First-principles data

cubic perovskite SnTiO$_{3}$, in the PbTiO$_{3}$ lattice | DFT-PBEsol | m$_{h}$* (harmonic average over directions): 0.342 m_0
InY3Al2N6 [P3m1] | rSCAN | m$_{h}$* (harmonic average over directions): 0.517 m_0
In$_{3}$GaSe$_{4}$, freestanding sheet, under an in-plane biaxial strain of +2% | DFT-PBEsol | m$_{h}$* (harmonic average over directions): 3.277 m_0 | ΔE vs. the undeformed cell: 5.728 meV atom⁻¹ | average in-plane stress (tensile positive): 1.367 N/m
InAlN2 [Pna21], +2% uniaxial strain along [010], other dimensions held | DFT (LDA) | m$_{h}$* (harmonic average over directions): 0.490 m_0
PtSi$_{4}$C$_{4}$Sn [R3m] | rev-vdW-DF2 (remark: doubtful: the gap is so narrow that the bands may be inverted) | m$_{h}$* (harmonic average over directions): 0.212 m_0
Ga$_{5}$AlN$_{6}$ [Cm], under biaxial strain of +4.5% in the (100) plane, other dimensions fixed | DFT-PBE | m$_{h}$* (harmonic average over directions): 0.363 m_0 | ΔE vs. the undeformed cell: 55.69 meV atom⁻¹ | average in-plane normal stress (+ tensile, − compressive): 15.68 GPa
Mg$_{2}$TiGeO$_{6}$ [R3], at 20 GPa | DFT-r2SCAN | m$_{h}$* (harmonic average over directions): 1.556 m_0
GaAl$_{2}$N$_{3}$ [P3m1], under biaxial strain of -3% in the (0001) plane, other dimensions fixed | DFT-PBE | m$_{h}$* (harmonic average over directions): 0.705 m_0 | ΔE vs. the undeformed cell: 32.02 meV atom⁻¹ | average in-plane normal stress (+ tensile, − compressive): -16.37 GPa
Li$_{2}$TiWO$_{6}$ [R3] | mBJ | m$_{h}$* (harmonic average over directions): 2.485 m_0
orthorhombic calcium hydride, under biaxial strain of -2.4% in the (010) plane, other dimensions fixed | DFT-PBE (remark: doubtful) | m$_{h}$* (harmonic average over directions): 2.582 m_0
Ga8P7Sb [Cm], +1.5% uniaxial strain along [010] | DFT-PBE | m$_{h}$* (harmonic average over directions): 0.204 m_0 | ΔE vs. the undeformed cell: 1.759 meV atom⁻¹ | stress along the uniaxial loading direction (positive for tension): 1.770 GPa
ZrHfO4 [P21], on the lattice of ZrTiO4 | DFT-PBEsol (remark: doubtful) | m$_{h}$* (harmonic average over directions): 1.760 m_0
TlPbBr$_{3}$ [Pm$\bar{3}$m] | DFT-r2SCAN | m$_{h}$* (harmonic average over directions): 0.161 m_0 | Voigt–Reuss–Hill shear modulus: 7.74 GPa | VRH Young's modulus: 20.88 GPa | C11: 55.64 GPa | C12: 6.74 GPa
Li2ZrF6 [P-31m], +1% biaxial strain in the (0001) plane, other dimensions held | RPBE (remark: doubtful) | m$_{h}$* (harmonic average over directions): 2.267 m_0
Ga$_{2}$SeS, freestanding sheet, under an in-plane biaxial strain of +0.5% | DFT (LDA) (remark: doubtful) | m$_{h}$* (harmonic average over directions): 2.881 m_0
Sc$_{4}$HfZrO$_{10}$ [Amm2] | DFT-PBEsol (remark: doubtful: the differences between the cells may be largely numerical noise or rounding) | m$_{h}$* (harmonic average over directions): 1.540 m_0